First-principles data

ruthenium thermal ALD on Ru(10-15), metal precursor Ru(C5H5)2, co-reactant H2 (doses: 10 Pa for 2 s then 100 Pa for 10 s, with 5 s purges) was studied in a mean-field microkinetic model on optB88-vdW//rev-vdW-DF2 (worse than guessing on published processes) (remark: this model missed its lab check; every site acts as a step edge in the model; the precursor already loosens a ligand as it lands; the model has no sink for the precursor's carbon, so any that stays limits growth; no growth of Ru, with solid C favoured; that may be false, as this functional puts deposition too far uphill), where its net Ru gain per ALD cycle at a substrate temperature of 100 °C equals 0.00 atoms/nm² and its net Ru gain per ALD cycle at a substrate temperature of 200 °C equals 0.00 atoms/nm².